Calculated properties

Q: What does r²SCAN with HSE06 band edges give for fluorine on the sulfur site (FS) in RhSnS in P2$_{1}$/c (in the growth that favours it most) (remark: further charges may be stable)?
A: The formation energy with the Fermi level at midgap is 1.60 eV.

Task: estimate the r²SCAN with HSE06 band edges result for P on S's site in Na6MgS4 in P63mc (site 2b at 1/3 2/3 0.06, in the growth that favours it most).
Answer: formation energy with the Fermi level at midgap 1.37 eV

Task: estimate the r²SCAN with HSE06 band edges result for silver on the copper site (AgCu) in cuprite (cuprous oxide) (in the growth that favours it most).
Answer: formation energy with the Fermi level at midgap 0.52 eV

Q: What does r²SCAN+rVV10 with HSE06 band edges give for F on O's site in Bi3O2S3 in I4/mmm (in the growth that favours it most) (remark: further charges may be stable)?
A: The formation energy with the Fermi level at midgap is 0.02 eV.

Task: estimate the r²SCAN with HSE06 band edges result for a hydrogen interstitial defect (H$_{i}$) in Ti(SeO$_{3}$)$_{2}$ in P2$_{1}$/c (in the growth that favours it most).
Answer: formation energy with the Fermi level at midgap 0.09 eV

Task: estimate the r²SCAN with HSE06 band edges result for magnesium on the aluminum site (MgAl) in cubic aluminum phosphide (in the growth that favours it most) (remark: further charges may be stable).
Answer: formation energy with the Fermi level at midgap 0.83 eV

Q: What does r²SCAN with HSE06 band edges give for oxygen on the antimony site (OSb) in ordered GaSb$_{0.125}$As$_{0.875}$ in F-43m (in the growth that favours it most)?
A: The formation energy with the Fermi level at midgap is 1.83 eV.

Task: estimate the r²SCAN with HSE06 band edges result for lanthanum on the strontium site (LaSr) in Sr$_{3}$Ga$_{4}$O$_{9}$ in P-1 (site 2i at 0.06 0.05 0.19, in the growth that favours it most) (remark: further charges may be stable).
Answer: formation energy with the Fermi level at midgap -0.97 eV

Q: What does r²SCAN with HSE06 band edges give for the tellurium self-interstitial (Te$_{i}$) in Ba$_{4}$Nb$_{2}$TeO$_{12}$ in R3m (in the growth that favours it most) (remark: further charges may be stable)?
A: The formation energy with the Fermi level at midgap is 4.44 eV.

Task: estimate the r²SCAN+rVV10 with HSE06 band edges result for lanthanum on the mercury site (LaHg) in AgHg$_{2}$AlTe$_{4}$ in I-42m (in the growth that favours it most).
Answer: formation energy with the Fermi level at midgap 1.34 eV

Task: estimate the r²SCAN with HSE06 band edges result for Cd on Zn's site in CdZnGe2P4 in I-4 (in the growth that favours it most).
Answer: formation energy with the Fermi level at midgap 0.01 eV

Task: estimate the r²SCAN+rVV10 with HSE06 band edges result for a silver vacancy (VAg) in Ag$_{2}$InAlSe$_{4}$ in I-4 (site 2c at 0 0.5 0.25, in the growth that favours it most).
Answer: formation energy with the Fermi level at midgap 0.16 eV

Task: estimate the r²SCAN+rVV10 with HSE06 band edges result for a vanadium vacancy (Vac$_{V}$) in vanadium pentoxide in Pnma (site 4c at 0.37 0.25 0.02, in equilibrium with the phases into which the crystal would decompose) (remark: further charges may be stable).
Answer: formation energy with the Fermi level at midgap 4.86 eV

Task: estimate the r²SCAN+rVV10 with HSE06 band edges result for holmium on the rubidium site (HoRb) in ordered Cs$_{0.4}$Rb$_{0.6}$Br in C2/m (site 2a at 0 0 0, in the growth that favours it most) (remark: further charges may be stable).
Answer: formation energy with the Fermi level at midgap -1.76 eV

Q: What does r²SCAN+rVV10 with HSE06 band edges give for Al on Mg's site in MgCdZn2Se4 in I-42m (in the growth that favours it most)?
A: The formation energy with the Fermi level at midgap is -0.44 eV.

Q: What does r²SCAN with HSE06 band edges give for silicon on the aluminum site (SiAl) in Ag$_{2}$InAlO$_{4}$ in P-3m1 (in equilibrium with the phases into which the crystal would decompose)?
A: The formation energy with the Fermi level at midgap is 1.65 eV.